compound  symmetry  system  theory  remark  result
LaIn0.5Sc0.5O3  Pnma  random alloy  DFT-r2SCAN  -  formation energy -3.3 eV atom⁻¹
CaSn(BO3)2  R-3  N on O's site  DD-RSH-CAM  -  (0/-) charge transition level above the VBM 4.84 eV; (0/-) charge transition level below the CBM 3.14 eV
cubic zinc telluride (ZnTe)  F-43m  Zr hopping between interstitial positions, zinc-blende, 1+ charge state, unpaired electrons: 3  DFT-r2SCAN  The search reached its limit of time before it had tried every likely hop, so a lower path is likelier than usual; If the spin changes on the way, to 1 unpaired electrons, the barrier in r2SCAN could be as low as 1.38 eV  migration barrier in all three dimensions 2.01 eV
monoclinic ordered AgGaTe0.5Se1.5  C2  N incorporated on the Se sublattice, site 2b at 0 0.26 0.5, in the growth that favours it most  r²SCAN+rVV10 with HSE06 band edges  -  E_form at the VBM (q = 0) 2.96 eV; E_form at the VBM (q = -1) 2.99 eV